Calculated properties

The reaction Hf* + 4 F* + TMEDA(g) → Hf vacancy + HfF4(TMEDA)(g) (TMEDA = tetramethylethylenediamine) at a top Hf atom (originally bonded to 6 F; already out on the surface, 6.3 Å from its lattice site) on fluorinated monoclinic HfO2(-111), with 18.3 F per nm² (in a rebuilt form of the surface, 1.31 nm² cell) was studied in RPBE//r²SCAN+rVV10 (remark: not checked against measurements; the surface has many rebuilt forms, and lower ones may exist; the surface is metastable, as it has a lower form), where its overall reaction energy per atom removed equals -0.09 eV.

Within r²SCAN on HSE06 geometries, interstitial H paired with Si on a lattice site in diamond-cubic germanium (space group #227) (at the measured lattice, charge 0, spin 1/2, about C3v symmetry, nucleus: Si with 1 H at 1.59 Å and 3 Ge at 2.37 to 2.38 Å, part of the defect, 3.32 Å from the atom with the most spin) (remark: this charge is never the stable one; probably depends on the cell's size) is found to have a site spin magnetisation (Voronoi-cell integration) of 0.141 electrons.

Within RPBE + transition-state theory with r²SCAN vibrations, tungsten silicide (space group #139) (0.2 atomic percent excess silicon) (remark: the same calculation in r2SCAN missed its lab check on diffusion in compounds; a lower path may exist; may not be converged with the cell's size) is found to have an Arrhenius activation energy of the basal-plane mass-transport diffusion coefficient of complete formula units (not a tracer coefficient) at 300 °C of 5.06 eV, a base-10 logarithm of the in-plane (basal) formula-unit diffusion coefficient for net, non-tracer transport, in cm²/s, at 100 °C of -71.1, a base-10 logarithm of the in-plane (basal) formula-unit diffusion coefficient for net, non-tracer transport, in cm²/s, at 300 °C of -47.2 and a base-10 logarithm of the in-plane (basal) formula-unit diffusion coefficient for net, non-tracer transport, in cm²/s, at 400 °C of -40.6.

a reaction intermediate for the protolytic cleavage MoO(NH2)3Cl + NH3 → MoO(NH2)4 + HCl (gas phase) (singlet, whose only reacting bonds are the old H-N and the new Mo-N, off the path) was studied in ωB97X-D3(BJ), where its ΔS(298 K, 1 bar) relative to separated reactants equals -140.0 J/(mol K) and its overall charge on the first reactant's atoms by Hirshfeld (stockholder) partitioning equals -0.13 e.

Within B2GP-PLYP-D3(BJ)//ωB97X-D3(BJ), gaseous Mn(NH2)(CO)3 (name: amidotricarbonylmanganese) (remark: not checked against measurements; a ground state's spin is unsure) is found to have an adiabatic ionization potential of 7.87 eV.

AlN(0001) with 75% of the surface Al atoms terminated by OH and 25% by H2O, after replacement of 9.0 OH/nm² with Br (simulation cell with a 1.00 nm² cross-section parallel to the surface) was studied in r²SCAN+rVV10 (remark: a rebuilt layer, which a real surface needn't reach; the polar slab has an unscreened field; the starting surface has a lower form), where its VBM of the upper half of the slab vs. vacuum equals -7.28 eV and its lowest unoccupied eigenvalue of the upper half of the slab, aligned to the vacuum level equals -3.54 eV.

HCOOH(ads) → CHOH(ads) + O(ads) on Mo(321) at a CO precoverage of 9.0 nm⁻² (1.11 nm² of surface per periodic cell) was studied in harmonic transition-state theory on optB88-vdW//rev-vdW-DF2 (remark: the same calculation in rev-vdW-DF2 missed its lab check on clean surfaces' barriers; the layer rearranges into a higher form than its reference, and a lower one may exist; the layer has a lower arrangement that the search missed; the barrier may be too high, as the path starts above the reactants' lowest state; the search may have missed a lower arrangement of the layer), where its base-10 logarithm of the per-site reverse rate constant in s⁻¹ at 300 °C and unit coverages equals 3.9.

A Br atom (bonded to Hf of the surface) of reacted HBr (split into Br (on Hf) and H (on O)) on amorphous HfO2 with 6.7 F per nm² (coverage 0.84 per nm²) was studied in r²SCAN ΔSCF on r²SCAN+rVV10 geometries (remark: not checked against measurements; one small patch, and a learned potential made the glass; the surface is metastable, as it has a lower form; other products may be lower), where its E_B(Br 3d5/2) − E_B(Br 3d5/2, Br bonded to H in HBr gas) equals -3.75 eV, its initial-state term of ΔE_B(Br 3d5/2) relative to Br attached to H in HBr gas equals -1.51 eV and its final-state component ΔE_final of the Br 3d5/2 shift from Br bonded to H in HBr gas equals -2.24 eV.

a SrTiO3–SrHfO3 perovskite superlattice with (001) orientation (2/2 cation-layer stacking, stress-free) was studied in HSE06 on r²SCAN+rVV10 geometries (remark: not checked against measurements), where its E − 0.5 E(perovskite SrTiO3) − 0.5 E(perovskite SrHfO3) equals 53.3 meV per formula unit.

P21/c HfO2 co-doped with 3.12% Y on the cation sublattice and 1.56% H on the anion sublattice (zero stress, one Hf31YO63H special quasirandom structure (SQS)) was studied in HSE06 on r²SCAN+rVV10 geometries (remark: not checked against measurements), where its theoretical bandgap energy (counting any defect levels) equals 5.75 eV.

Within DD-PBE0 on HSE06 geometries, a Zn substitutional on Al paired with a Ca substitutional on Al in sapphire (aluminium oxide) (charge -1, spin 1/2, about C1 symmetry, nucleus: O with 2 Al at 1.84 to 1.90 Å, 1 Zn at 2.04 Å and 1 Ca at 2.12 Å, 2.2 Å from the atom with the most spin) is found to have a ¹⁷O A_iso of -75.6 MHz, an electron–nuclear dipolar coupling constant T for ¹⁷O (A∥ = A_iso + 2T) of -72.0 MHz, a ¹⁷O quadrupole coupling constant of -7.28 MHz and a site spin magnetisation (Voronoi-cell integration) of 0.435 electrons.

Within HSE06 ΔSCF on r²SCAN+rVV10 geometries, a C atom (bonded to 3 C) of intact adsorbed Ru(EtCp)2 on bare (0001) face of beta-Si3N4 (surface coverage 0.67 nm⁻²) (remark: not checked against measurements; the surface is metastable, as it has a lower form; partly dissociated, with a bond stretched by over 18%; less sure, as electrons probably drifted into a level that the hole pulls down) is found to have a core-level C 1s binding-energy shift (relative to C bonded to 3 C and Ru in gaseous Ru(EtCp)2) of 0.32 eV.

Within PBEsol, the band of the antisymmetric Si-O stretch of O bonded to two Si (one mode per cell) at the reacting site before the step O-SiMe3* + Sn(NMe2)4 → O-Sn(NMe2)3* + SiMe3(NMe2) (earlier: SiMe3(NMe2) binds at O-H and loses NMe2 as HNMe2) on α-cristobalite SiO2(101) slab bearing 4.9 single silanols (≡Si-OH) per square nanometer of surface (cell covering 1.6 square nanometres) (remark: not checked against measurements) is found to have an IR intensity per cell with the field normal to the surface of 350 km/mol.

gaseous CoCp(NCMe) (name: (acetonitrile)(cyclopentadienyl)cobalt) was studied in G0W0@ωB97X-D3(BJ)//ωB97X-D3(BJ) (remark: not checked against measurements; a ground state's spin is unsure), where its negative of the energy of occupied level 25 relative to vacuum, counted from the highest, degenerate levels grouped equals 17.2 eV, its negative of the energy of occupied level 26 relative to vacuum, counted from the highest, degenerate levels grouped equals 17.3 eV, its negative of the energy of occupied level 27 relative to vacuum, counted from the highest, degenerate levels grouped equals 17.7 eV, its negative of the energy of occupied level 28 relative to vacuum, counted from the highest, degenerate levels grouped equals 22.1 eV, its negative of the energy of occupied level 29 relative to vacuum, counted from the highest, degenerate levels grouped equals 24.6 eV and its negative of the energy of occupied level 30 relative to vacuum, counted from the highest, degenerate levels grouped equals 26.6 eV.

Within LAK on r²SCAN geometries, an O atom (bonded to 1 In and 2 Ga; 3.46 Å from the defect) at an O vacancy (charge 0; the missing O was bonded to 3 Ga; nearest metals Ga at 1.4 Å, Ga at 1.7 Å, Ga at 2.1 Å, Ga at 3.1 Å and Ga at 3.6 Å) in indium gallium oxide (amorphous, 1 In per 5 Ga) (remark: such values missed their lab check; a learned potential made the glass) is found to have a nuclear quadrupole coupling constant C_Q of ¹⁷O of 4.74 MHz.

the reaction Ru(chd)(CO)* → Ru(chd)* + CO* on Ru(10-11) (chd: 1,3-cyclohexadiene) was studied in optB88-vdW//rev-vdW-DF2 (remark: the same calculation in rev-vdW-DF2 missed its lab check; an adsorbate's ring lies on the surface, and has nearly left its metal; the barrier may be far too high, as the path may not begin at the reactant's lowest pose), where its activation energy (E_a) relative to the adsorbed reactant state equals 0.47 eV.

An O atom (bonded to 3 In; to 4 In without the defect; 3.12 Å from the defect) at interstitial H (charge +1; as a hydroxyl; nearest metals In at 2.6 Å, In at 2.8 Å, In at 2.9 Å, In at 2.9 Å and In at 3.1 Å) in amorphous In-Zn oxide (In:Zn = 5:1) was studied in LAK on r²SCAN geometries (remark: such values missed their lab check; a learned potential made the glass), where its nuclear quadrupole coupling constant C_Q of ¹⁷O equals -2.18 MHz.

Within r²SCAN+rVV10, the reaction In-O + H2 → In-H + H-O of one molecule with one In-O bond in amorphous InGaZnO4 (at one 2.09 Å bond picked for a low transition state, with the attacked In bonded to 5 O, and the leaving O to 1 Zn and 2 In at angles of 93° and 132° to the bond) (remark: a learned potential made the glass; reducing the cations instead may be far more favourable) is found to have a theoretical HOMO–LUMO gap of the transition-state cell at Γ of 1.55 eV and a theoretical HOMO–LUMO gap of the product cell at Γ of 1.55 eV.

Within a mean-field microkinetic model on r²SCAN+rVV10//rev-vdW-DF2 (worse than guessing on published processes), TiI4-then-SiH3N(CH3)2 thermal ALD of TiSi2 on Si/Ti-terminated C54 TiSi2(131) (a < b < c) (doses: 10 Pa for 2 s then 100 Pa for 10 s, with 5 s purges) (remark: this model missed its lab check; saturation is unsure, as dense layers rebuild the surface; no growth of TiSi2, with solid C favoured; that may be false, as this functional puts deposition too far uphill) is found to have a net growth per cycle of silicon at a deposition temperature of 200 °C of 0.00 atoms/nm², a net growth per cycle of titanium at a deposition temperature of 200 °C of 0.00 atoms/nm², a net growth per cycle of silicon at a deposition temperature of 300 °C of 0.00 atoms/nm², a net growth per cycle of titanium at a deposition temperature of 300 °C of 0.00 atoms/nm², a net growth per cycle of silicon at a deposition temperature of 400 °C of 0.00 atoms/nm² and a net growth per cycle of titanium at a deposition temperature of 400 °C of 0.00 atoms/nm².

Within PBE0-D3(BJ)/SMD//B3LYP-D4, the aqueous cleavage of the Si-O bond of Si(CH3)(OH)2-OH (a cluster model of a low-k organosilicate) by water (3 further explicit waters, in pure water, associative path) (remark: this method missed its lab check; the change with temperature is unreliable) is found to have a per-bond log10 TST rate (rate in s⁻¹) in water alone at T = 80 °C of -5.0 and a per-bond log10 TST rate (rate in s⁻¹) in water alone at T = 160 °C of -3.5.

Within r²SCAN on HSE06 geometries, a vacancy on the Ga sublattice paired with an As-on-Ga antisite defect in zinc-blende gallium monoarsenide (space group #216) (charge -2, spin 1/2, about Cs symmetry, nucleus: Ga with 4 As at 2.45 to 2.46 Å, 6.11 Å from the atom with the most spin, mean of 2 alike) is found to have a site spin magnetisation (Voronoi-cell integration) of 0.009 electrons.

Within HSE06 on r²SCAN geometries, an O atom (bonded to 1 In and 2 Ga; 2.85 Å from the defect) at an O vacancy holding one H (charge +1; as H on metal; the missing O was bonded to 3 Ga; nearest metals Ga at 1.8 Å, Ga at 1.8 Å, Ga at 3.3 Å, Ga at 3.4 Å and Ga at 3.4 Å) in a-In–Ga–Zn–O with cation ratio In:Ga:Zn = 1:3:2 (remark: such values missed their lab check; a learned potential made the glass) is found to have a nuclear quadrupole coupling constant C_Q of ¹⁷O of 4.96 MHz.

the gas-phase formation of Al(NH2)2Cl and CH4 from Al(CH3)(NH2)Cl and NH3 by protonolysis was studied in PBE0-D3(BJ)//ωB97X-D3(BJ) (remark: the same calculation in ωB97M-V missed its lab check on activation energies), where its enthalpic barrier at 298 K from infinitely separated reactants along the singlet reaction path equals 21.4 kJ mol⁻¹.

A Cu substitutional on Si in beta-carborundum (3C polytype, charge +1, spin 1, about C3v symmetry, nucleus: Cu with 4 C at 2.00 to 2.03 Å, part of the defect and with the most spin) was studied in HSE06 (remark: transition-metal guests' couplings missed their lab check; much of the isotropic part may be the PAW potential's error; the orbital term is left out, and may be large), where its smallest-magnitude principal value of the ⁶³Cu hyperfine tensor equals -81.4 MHz, its intermediate-magnitude principal value of the ⁶³Cu hyperfine tensor equals -81.4 MHz, its largest-magnitude principal value of the ⁶³Cu hyperfine tensor equals -248 MHz and its ⁶³Cu Fermi contact term due to core polarisation equals -32.8 MHz.